First-principles data

Compound, Case, Method, Remark, Excess stress per face along the cell's 4.94 Å edge (positive if tensile) [N/m], Excess stress per face perpendicular to the cell's 4.94 Å edge (positive if tensile) [N/m], Magnitude of the shear excess stress per face along the cell's 4.94 Å edge [N/m]
Pca2_1 HfO2 (101) slab in vacuum (8 cation layers), "polar direction c, strained -1.5% along both in-plane directions, no surface passivation", r²SCAN+rVV10, not checked against measurements; includes the effect of the field from its faces' net charge; it may have no barrier to the lower form; only metastable, -1.46, 5.25, 0.09